Simulation summary

Formula; System; Method; Remark; Result
shorted FeCAP made of (001)-oriented Pca21 Hf0.5Zr0.5O2 and (111)-oriented, titanium-terminated TiN electrodes; 8 cation planes thick, ordered alloy, rock-salt TiN strained to fit the film, abrupt single-domain model, polarization counted from cubic fluorite, with Sc in place of all the outermost cations and 1/2 O removed for each outermost cation at its top interface, polarized toward the top interface; spin-polarized r2SCAN+rVV10 on geometries relaxed without spin; "the same calculation in HSE06 missed its lab check; electrons in the film probably pin an interface's barrier; the film became distorted at an interface"; "electron barrier (interface that the polarization points away from) 0.79 eV; electron barrier (interface that the polarization points toward) 0.39 eV; hole barrier (interface that the polarization points away from) 3.81 eV; hole barrier (interface that the polarization points toward) 4.21 eV"
a shorted capacitor of polar (Pca21) Hf0.5Zr0.5O2 (001) between Mo(110) electrodes; 8 cation planes thick, ordered alloy, bcc Mo strained to fit the film, single domain, polarization counted from cubic fluorite, with Si in place of all the outermost cations at its top interface, polarized away from the top interface; PBEsol on r2SCAN+rVV10 geometries; the same calculation in HSE06 missed its lab check; electron barrier (interface that the polarization points away from) 1.44 eV